Simulation summary

harmonic transition-state theory on r²SCAN+rVV10//rev-vdW-DF2 gives the elementary step Ir(CH2CHCH2)(CO)3* + * → Ir(CH2CHCH2)(CO)2* + CO* on Ir(111) (remark: the same calculation in rev-vdW-DF2 missed its lab check on barriers; a bond is so stretched that an adsorbate may be little more than its pieces; a ligand is bound by another atom than usual; it probably has a faster way to split) a log10 of the rate constant of the forward reaction in s⁻¹ at 200 °C of 12.2, a log10 of the rate constant of the forward reaction in s⁻¹ at 300 °C of 12.3 and a log10 of the rate constant of the forward reaction in s⁻¹ at 400 °C of 12.4.
scalar-relativistic r²SCAN gives an isolated pair of neutral N and In atoms (lowest electronic state found, relative to the separate atoms) (remark: not checked against measurements) a two-body interaction energy at 0.15 Å separation of 11212.8 eV, a two-body interaction energy at 0.2 Å separation of 6541.4 eV, a two-body interaction energy at 0.25 Å separation of 4067.2 eV, a two-body interaction energy at 0.3 Å separation of 2660.3 eV, a two-body interaction energy at 0.35 Å separation of 1829.3 eV and a two-body interaction energy at 0.4 Å separation of 1312.4 eV.